r2SCAN molecular dynamics gives the recoil ejection of HfCl from the surface of amorphous HfO2 (6.7 OH per nm²) after substitution of Cl for OH at 6.7 per nm² (outward-normal kick to the whole HfCl group, 2 Hf-O and 3 Hf-Cl bonds to the surface, Hf 2.37 Å below the highest atom, 1.19 nm² cell, 0 K) (remark: not checked against measurements; may be off, as the trajectory didn't conserve energy well; a learned potential made the glass; the threshold for a recoil of one of its atoms alone could be quite different) a threshold recoil energy (at which the Hf leaves as HfCl2O) of 15.0 eV. hybrid DFT (HSE06) predicts that an Al vacancy near the interface of Al2O3 on Al0.25Ga0.75N(0001) (4.1 Å into the Al0.25Ga0.75N from interface 2, the N face, (000-1), of Al0.25Ga0.75N against Al2O3, at a site bonded to 4 N, Fermi level at the VBM of Al0.25Ga0.75N, against fcc Al) (remark: one site in one model; a broken-symmetry spin state; a hybrid's energy for a metal is a doubtful reference; not checked against measurements) has a formation energy (charge +1) of 8.79 eV.